{"formula": "EuN₃O₉", "sg": "P2₁/c, monoclinic", "xc": "r2SCAN+rVV10", "magnetic moment [Bohr magnetons per atom]": 0.46}
{"formula": "SnCs₃Sb₃", "sg": "Cm, monoclinic", "xc": "r2SCAN+rVV10", "cell volume per atom [Å3/atom]": 43.9}